AsGa in F-43m, Au_Ga at the Ga core of the perfect 60° dislocation, Burgers vector 1/2⟨110⟩, line along ⟨110⟩, glide plane (111), core structure: glide set, with a 5/7 ring and a single period, one defect per 16.0 Å of line by r2SCAN => d_min(Au–X) in bulk, X = any neighboring atom, charge state -1 2.49 Å, Löwdin charge of Au in the bulk, charge state -1 0.67 e, m_Hirshfeld(Au) in the bulk, q = -1 0.20 μ_B
amorphous In-Ga-Zn oxide (In:Ga:Zn = 3:1:1), O atom (bonded to 4 In at 2.11 to 2.52 Å), defect-free, quenched sample 8 by r2SCAN with semicore states (remark: such values missed their lab check; a learned potential made the glass) => nuclear quadrupole coupling constant C_Q of ¹⁷O 3.10 MHz
Mg at the Ir/SiO2 coincidence phase boundary, (111) plane of Ir against the O-terminated (0001) plane of α-quartz SiO2, one solute atom per 0.83 nm², matched at 13:4 surface cells, rotated by 13.9°, SiO2 strained by -0.4% and -0.4% by PBEsol (remark: not checked against measurements; an idealized interface, with no sites tried inside the SiO2; the partner has distorted; a lower, rearranged form isn't counted) => energy change on moving the solute from a substitutional site in bulk Ir to the most stable segregation site -2.68 eV
TaC(100)-supported In_6 cluster (bare support), unreacted with the surface by r2SCAN+rVV10 (remark: this method missed its lab check; a larger cell may hold a lower, longer shape) => relative energy of the upright or heaped isomer with respect to the flat-lying isomer 0.36 eV
Hf on Si's site near the interface of monoclinic HfO2(001) on amorphous SiO2, 1.6 Å into the amorphous SiO2 from interface 2, at a site bonded to 4 O by HSE06 (remark: one site in one model; one charge is only metastable; includes a wider rearrangement of the stack; not converged with the cell's size; this method missed its lab check) => (-1/-2) charge transition level above the VBM of monoclinic HfO2 5.73 eV, (-1/-2) CTL below the CBM of m-HfO2 -0.05 eV, ε(-1/-2) − E_VBM, a-SiO2 6.34 eV, thermodynamic transition level (-1/-2), energy below the conduction band minimum of amorphous SiO2 1.13 eV
4H-CSi in P6_3mc, Be-on-Si substitution (BeSi), 4H polytype, charge -1, spin 1/2, on the hexagonal site of Si, about Cs symmetry, nucleus: Be with 3 C at 1.82 to 1.83 Å, part of the defect, 2.29 Å from the atom with the most spin by PBEsol on HSE06 geometries => ⁹Be Fermi contact parameter -0.90 MHz, ⁹Be dipolar HFC constant A_dip (A∥ = A_iso + 2A_dip) -1.05 MHz, ⁹Be quadrupole coupling constant 1.51 MHz, net spin within the atom's Voronoi cell 0.049 electrons
H-covered AlN(000-1), reaction CH3(g) + H* → CH4(g) (abstraction by a radical) at a surface N atom, H on three top atoms in four, 1.00 nm² cell by r2SCAN+rVV10 => zero-point energy correction to the activation barrier from the adsorbed state -0.08 eV, vibrational zero-point contribution to the saddle-point energy relative to the reactants at infinite separation -0.04 eV, zero-point vibrational energy (ZPVE) correction to the adsorption energy prior to reaction 0.04 eV, ZPE contribution to ΔE_rxn (separated products relative to separated reactants) 0.09 eV
In on Ni's site in amorphous Ni55W45, mean over sites by r2SCAN (remark: not checked against measurements; a learned potential made the glass) => substitutional formation energy referenced to bulk In and bulk Ni 1.25 eV
an O vacancy near the interface of Al2O3 on In-terminated InP(001), 0.1 Å into the amorphous Al2O3 from interface 1, the upper cation-terminated (001) face of InP against Al2O3, total charge 0, reaction: the O vacancy + H2 → 2 H on its cations by r2SCAN+rVV10 (remark: one path at one site in one model; not checked against measurements) => ΔE‡ (forward) 0.91 eV
uncovered (0001) face of ruthenium, band of the C-C stretch of CH3 bonded to C (one mode per cell) at the reacting site before the step Et* + H* → C2H6 (earlier: C2H6 dissociates at a bond to H), 1.0 nm² cell by rev-vdW-DF2 (remark: such values missed their lab check in r2SCAN+rVV10) => harmonic vibrational wavenumber ν̃ 951 cm⁻¹
activated complex for fluorine diffusion into the aluminum-terminated (100) face of RuAl, the most weakly bound atom of an adsorbed layer of 5.6 F atoms/nm² (4 per cell), with the others left on the surface, between its most stable site up to 2.15 Å deep and that 2.15 to 4.3 Å deep by rev-vdW-DF2 (remark: the saddle leads to a state with another adatom moved) => max. host atom displacement (combined effect of all F in the cell) 0.57 Å, substrate distortion energy E_dist per cell from all fluorine atoms combined 2.70 eV
the reaction HCOOH* → HCOO* + H* on Rh(211) precovered with 1.7 acac per nm², 1.78 nm² cell, acac: acetylacetonate by rev-vdW-DF2 (remark: not checked against measurements) => reaction energy at infinite separation of the adsorbed species -0.89 eV
zinc-blende ZnSe in F-43m, vacancy of Zn, net spin 1 μB at charge -1 and 0 μB at charge -2 by r2SCAN => configuration coordinate displacement ΔQ for the -1/-2 transition 1.57 amu^½ Å, largest atom displacement on changing charge state, -1/-2 0.07 Å
ferroelectric t-BaTiO3(001) (P4mm) between (001)-oriented platinum plates with no voltage across them, 17 cation planes thick, ending in TiO2, fcc Pt strained to fit the film, abrupt single-domain model, with Al in place of all the outermost cations at its top interface, polarized toward the top interface, reached by spontaneous reversal from the opposite polarity by PBEsol on r2SCAN+rVV10 geometries (remark: not checked against measurements; carriers spilled into the film in r2SCAN+rVV10, so barriers and fields reflect a pinned band edge, not the interface; carriers spilled into the film in r2SCAN+rVV10, so barriers and fields reflect a pinned band edge, not the interface in the reference capacitor) => shift of the top interface's electron barrier from the stoichiometric interface's (with the stoichiometric capacitor polarized the opposite way) -0.44 eV
Zr substituting for Hf at the (-111) twin boundary in monoclinic HfO2, charge 0, one solute atom per 1.32 nm² by DD-PBE0 (remark: not checked against measurements) => E_seg,min (from a substitutional site in bulk HfO2, negative if bound) -0.10 eV
CH3 loss from Si(CH3)3(OC(CF3)(CHC(CF3)(O)))* to give Si(CH3)2(OC(CF3)(CHC(CF3)(O)))* and CH3* on Cu(111) by RPBE//rev-vdW-DF2 (remark: not checked against measurements) => reaction energy at infinite separation of the adsorbed species 0.91 eV
the CsCl-type IrAl(110) / one sheet of graphene / CsCl-type IrAl(110) junction, listed from the bottom up, matched at 4:10:4 surface cells, strained by up to 1.4%, each crystal's close-packed rows turned from the last one's by 6° then 6°, taking the sheet's zigzag rows by rev-vdW-DF2 (remark: the same calculation in r2SCAN missed its lab check; an idealized interface) => work of adhesion (between the graphene and the upper IrAl) 0.38 J/m²
bare W(110), ordered monolayer of the thiol C11H25NS (R-SH → RS* + ½ H2, R = 11-aminoundecyl), 4.72 molecules per nm², 1 per cell by optB88-vdW on rev-vdW-DF2 geometries (remark: not checked against measurements; noisy by about 0.05 eV) => WF of the uncoated surface 5.07 eV
gaseous Fe(CO)3(py), name: tricarbonyl(pyridine)iron by binary-encounter-Bethe (BEB) theory on G0W0 levels//ωB97X-D3(BJ) (remark: not checked against measurements) => total electron-impact ionization cross section Q_ion(50 eV) 24.4 Å², total electron-impact ionization cross section Q_ion(70 eV) 26.6 Å², total electron-impact ionization cross section Q_ion(100 eV) 26.9 Å², total electron-impact ionization cross section Q_ion(200 eV) 22.7 Å², total electron-impact ionization cross section Q_ion(500 eV) 14.1 Å², total electron-impact ionization cross section Q_ion(1000 eV) 8.78 Å²
a-In-Zn-O (cation ratio In:Zn = 1:3), Zn atom (bonded to 4 O; 3.68 Å from the defect) at an O vacancy (charge +2; the missing O was bonded to 2 In and 1 Zn; nearest metals In at 2.4 Å, In at 2.4 Å, Zn at 2.7 Å, Zn at 3.0 Å and Zn at 3.4 Å) by r2SCAN (remark: not checked against measurements; a learned potential made the glass; without the cell's charged background, about 0.2 eV higher per unit of positive charge; with the core hole its sign may differ) => initial-state Zn 1s core-level shift (CLS) from the mean Zn binding energy in the defect-free film -0.24 eV, initial-state chemical shift of the Zn 1s XPS binding energy from the same atom's defect-free value -0.09 eV
LaAlO3 glass, one H2 molecule, at one cell's lowest site, centred 2.38 Å from the nearest atom of the undisturbed glass, closest contact H to O 2.18 Å by rev-vdW-DF2 on r2SCAN+rVV10 geometries (remark: not checked against measurements; a learned potential made the glass; a lower site may be missing) => energy of solution from the gas phase (negative if energetically favourable) 0.13 eV
initially bare Ag(111), after adsorbing 3.5 O per nm², reaction H2O(g) → O(surface) + H2(g), 0.86 nm² cell by RPBE//r2SCAN+rVV10 (remark: r2SCAN+rVV10 missed its lab check) => mean energy change of the reaction on going from zero to this coverage 2.33 eV
InSb, Se-on-Sb substitution (SeSb) by r2SCAN+rVV10 with HSE06 band edges (remark: a further charge may be stable; this method missed its lab check) => maximum stable charge state 1 e, lowest stable charge state q 0.00 e
the gas-phase dissociative electron attachment e⁻ + TiH(vinyl)3 → TiH(vinyl)2⁻ (rearranged) + C2H3 by r2SCAN-D4//ωB97X-D3(BJ) (remark: not checked against measurements) => thermochemical threshold Eth(0 K) 2.24 eV
polar orthorhombic (Pca21) Hf0.5Zr0.5O2 with Lu on 6.25% of the cation sites and compensating vacancies on 1.56% of the O sites, (001) film at -2% biaxial strain, one quasi-random Hf15Zr15Lu2O63 cell, uniform polarization reversal with the polar and spacer layers swapping roles by r2SCAN+rVV10 => mean displacement of the anion sublattice relative to the cation sublattice 0.563 Å, average effective charge carried by an anion during switching -2.04 e
non-crystalline In–Ga–Zn oxide with [In]:[Ga]:[Zn] = 2:3:1, O atom (bonded to 2 In and 2 Ga at 1.86 to 2.23 Å), defect-free, quenched sample 4 by LAK on r2SCAN geometries (remark: such values missed their lab check; a learned potential made the glass; the sign means little, as η is near 1) => nuclear quadrupole coupling constant C_Q of ¹⁷O 2.40 MHz
vacancy-compensated La-doped Hf0.5Zr0.5O2 in the antipolar Pbca structure, 12.5% La on cation sites, 3.12% V_O on O sites, clamped to the polar phase's (001) plane at -2% biaxial strain, in its own lowest orientation, one quasi-random Hf14Zr14La4O62 cell by r2SCAN+rVV10 => mean Bader charge on La atoms 2.15 e, mean Bader charge on Hf atoms 2.72 e, mean Bader charge on Zr atoms 2.67 e, mean Bader charge on O atoms -1.35 e
rutile SnO2 in P42/mnm, Zn on Sn's site, charge +2, spin 2, about C2v symmetry, nucleus: O with 1 Zn at 2.08 Å and 2 Sn at 2.19 Å, 2.9 Å from the atom with the most spin, mean of 2 alike by DD-PBE0 on HSE06 geometries (remark: a lower, rearranged state exists) => a_iso(¹⁷O) -12.9 MHz, ¹⁷O dipolar hyperfine coupling T (A∥ = a_iso + 2T) -32.5 MHz, nuclear quadrupole coupling constant of ¹⁷O -13.5 MHz, net spin within the atom's Voronoi cell 0.905 electrons
CH3OH on Mo(321) in the presence of preadsorbed Cp (2.4 × 10¹⁴ cm⁻²), 1.67 nm² cell by rev-vdW-DF2 (remark: the layer has a lower arrangement that the search missed) => net QTAIM charge on the adsorbate -0.10 e, work function change upon adsorption, ΔΦ -0.22 eV, highest harmonic vibrational frequency of the adsorbate 3032 cm⁻¹
a-Ga-Zn-O (cation ratio Ga:Zn = 5:1), O atom (bonded to 3 Ga; 2.49 Å from the defect) at an O vacancy holding one H (charge +1; as H on metal; the missing O was bonded to 3 Ga; nearest metals Ga at 1.6 Å, Ga at 2.0 Å, Ga at 3.0 Å, Ga at 3.1 Å and Zn at 3.3 Å) by r2SCAN (remark: not checked against measurements; a learned potential made the glass; includes a lasting rearrangement of the glass; without the cell's charged background, about 0.2 eV higher per unit of positive charge; with the core hole its sign may differ) => initial-state O 1s core-level shift (CLS) from the mean O binding energy in the defect-free film 0.39 eV, initial-state chemical shift of the O 1s XPS binding energy from the same atom's defect-free value 0.07 eV
monoclinic O2Zr in P2_1/c, Sr-on-Zr substitution complexed with a missing O atom (SrZr–VO), in its lowest form at each charge by DD-r2SCAN (remark: not checked against measurements) => minimum principal component of the elastic dipole tensor for q = 0 (positive = expansive) 7.3 eV, intermediate eigenvalue of the elastic dipole tensor in charge state 0 (positive for lattice expansion) 10.1 eV, largest eigenvalue of the defect force-dipole tensor at charge 0 (positive when the defect expands the lattice) 15.4 eV
InF3(01-12), ligand transfer F* + GaCl3 → Cl* + GaFCl2, which hands Cl to a top In atom (originally bonded to 6 F), 1.17 nm² cell by HSE06-D3(BJ)//r2SCAN+rVV10 (remark: not checked against measurements) => relative energy of the most stable bound configuration found, referenced to the separated reactants -2.19 eV, ΔE_rxn from the most strongly bound state found to the separated products 2.17 eV